Simulation summary

compound; symmetry; method; result
Zr5ZnIn3; P6_3/mcm, No. 193; r2SCAN; ΔHf -0.39 eV atom⁻¹
PaHf2Se6; C2/m, No. 12; HSE06; calculated energy band gap 0.80 eV
C18H17BrO4; P-1, No. 2; r2SCAN+rVV10; "Br 4p electron count per atom (filled states) 5.0; Br 4p-band center vs. VBM (occupied states) -2.86 eV"
La3CrS6; Pnnm, No. 58; r2SCAN; "elastic constant C44 49.7 GPa; elastic constant C55 43.3 GPa; elastic constant C66 33.4 GPa"
K2IrBr4Cl2; C2/m, No. 12; r2SCAN+rVV10; maximum spin moment within an atomic sphere 0.51 μB
Rb2MoBrCl6; P1; r2SCAN+U+rVV10; volume per atom 31.2 Å3/atom
CoCu2Al8; C2/m, No. 12; r2SCAN; "principal EFG component Vzz at the Co site -5.67 ×10²¹ V/m²; asymmetry parameter of the electric field gradient at Co 0.43; unsigned quadrupole coupling constant (QCC) of Co 57.6 MHz; highest ν_NQR(Co) 12.1 MHz; principal EFG component Vzz at the Cu site -1.00 ×10²¹ V/m²; asymmetry parameter of the electric field gradient at Cu 0.45"
RhIrPt2; Pmm2; r2SCAN; average interband ε₂ between 800 and 2500 nm 109